DFT results

According to HSE06, the Ge-B pair (Ge_Si–B_Si) in α-quartz O₂Si (charge 0, spin 1/2, about C1 symmetry, nucleus: Si with 4 O at 1.61 to 1.62 Å, 4.35 Å from the atom with the most spin) (remark: the isotropic part lacks core polarization) has an isotropic ²⁹Si hyperfine coupling a of 1.27 MHz and an axial ²⁹Si hyperfine coupling b (A∥ = a + 2b) of -0.15 MHz.
At the HSE06 level, a Fe dopant on a Si site (Fe_Si) in 4H-CSi (4H polytype, charge 0, spin 2, on the hexagonal site of Si, about Cs symmetry, nucleus: Si with 4 C at 1.86 to 1.89 Å, 3.09 Å from the atom with the most spin, the higher in isotropic coupling's size of 2 such) (remark: the isotropic part lacks core polarization) shows an isotropic ²⁹Si hyperfine coupling a of -5.98 MHz and an axial ²⁹Si hyperfine coupling b (A∥ = a + 2b) of -0.81 MHz.
At the DD-PBE0 on HSE06 geometries level, Ge at an interstitial site (Geᵢ) in Si (charge +1, spin 1/2, about C3v symmetry, nucleus: Si with 4 Si at 2.34 to 2.49 Å and 1 Ge at 2.46 Å, 2.46 Å from the atom with the most spin, mean of 3 alike) (remark: this charge is never the stable one; probably depends on the cell's size; the isotropic part lacks core polarization) shows an isotropic ²⁹Si hyperfine coupling a of -29.1 MHz and an axial ²⁹Si hyperfine coupling b (A∥ = a + 2b) of -2.26 MHz.
According to PBEsol on HSE06 geometries, a N vacancy (V_N) in beta-N₄Si₃ (charge +2, spin 1/2, on the N site with 3 Si at a mean 1.73 Å, about Cs symmetry, nucleus: Si with 3 N at 1.68 Å, with the most spin) (remark: this charge is never the stable one; the isotropic part lacks core polarization) has an isotropic ²⁹Si hyperfine coupling a of -103 MHz and an axial ²⁹Si hyperfine coupling b (A∥ = a + 2b) of -13.6 MHz.